Computed values

compound & symmetry & system & method & remark & p-orbital spin population in the atom's PAW sphere [electrons] \\
\hline
alpha-Al2O3 & - & C–Si defect pair (C_O–Si_Al), charge 0, spin 1/2, about C1 symmetry, nucleus: O with 4 Al at 1.85 to 1.97 Å, 2.74 Å from the atom with the most spin & DFT-HSE06 & - & 0.024 \\
AlN & - & B–Y defect pair (B_Al–Y_Al), charge -1, spin 1/2, about Cs symmetry, nucleus: N with 1 B at 1.59 Å and 3 Al at 1.91 to 1.92 Å, 1.59 Å from the atom with the most spin, mean of 2 alike & DFT-HSE06 & - & 0.013 \\
alpha-quartz GeO2 & P3_121 & Al–Si defect pair (Al_Ge–Si_Ge), charge +1, spin 1, about C1 symmetry, nucleus: O with 1 Al at 1.84 Å and 1 Ge at 1.86 Å, with the most spin & DFT-HSE06 & - & 0.686 \\
GaN & - & Ca–Cd defect pair (Ca_Ga–Cd_Ga), charge -1, spin 1/2, about Cs symmetry, nucleus: N with 2 Ga at 1.90 Å, 1 Cd at 2.18 Å and 1 Ca at 2.24 Å, with the most spin & DFT-HSE06 & - & 0.494 \\
BN & F-43m & C on B's site next to C on B's site, charge +1, spin 1/2, about Cs symmetry, nucleus: N with 1 C at 1.45 Å and 3 B at 1.57 to 1.60 Å, 1.45 Å from the atom with the most spin & DFT-HSE06 & - & -0.008 \\
monoclinic HfO2 & P21/c & Ta on Hf's site next to interstitial N, charge +1, spin 1/2, about C1 symmetry, nucleus: O with 3 Hf at 2.05 to 2.08 Å, 3.16 Å from the atom with the most spin & DFT-HSE06 & this charge is never the stable one & 0.030 \\
tetragonal TiSrO3 & I4/mcm & Ir incorporated on the Ti sublattice (Ir_Ti), charge +2, spin 3/2, about C1 symmetry, nucleus: O with 1 Ir at 1.89 Å, 1 Ti at 2.12 Å and 2 Sr at 2.67 to 2.77 Å, 1.89 Å from the atom with the most spin, mean of 2 alike & DFT-HSE06 & some of the distortion may be the host's own & 0.173 \\
MgO & - & Al–vacancy defect pair (Al_Mg–V_Mg), charge 0, spin 1/2, about Cs symmetry, nucleus: O with 5 Mg at 2.00 to 2.07 Å, 3.05 Å from the atom with the most spin, mean of 2 alike & DFT-HSE06 & HSE06, which gave the structure, may spread the hole too far; its structure isn't quite that of the measured centre & 0.032 \\